{"compound": "RbI", "system": "sheet", "method": "r2SCAN", "ionization potential [eV]": 5.89}
{"compound": "tetragonal Ru₂Ge₃", "system": "+1.5% biaxial strain parallel to (001)", "method": "LDA", "theoretical Eg [eV]": 0.22, "lab value": "unstrained Ru2Ge3 (tetragonal (high-temperature), P-4c2): band gap 0.34 eV (high-temperature phase, from resistivity, resistivity vs temperature)"}
{"compound": "ordered In₀.₅Ga₀.₅AlSe₃", "space_group": "R3, rhombohedral", "method": "MACE-MPA-0+D3(BJ) (machine-learned potential)", "elastic constant C44 [GPa]": 19.69, "Poisson's ratio from the Hill-averaged bulk and shear moduli": 0.347, "longitudinal wave speed cL in a polycrystal [km s⁻¹]": 4.408, "speed of sound (shear waves, polycrystal) [km s⁻¹]": 2.131, "θD^el [K]": 256.1}
{"compound": "novgorodovaite (CaCH₂O₃Cl)", "system": "+1% biaxial strain parallel to (001)", "method": "HSE06@PBE", "theoretical smallest valence-to-conduction band gap at the same k-point [eV]": 5.459}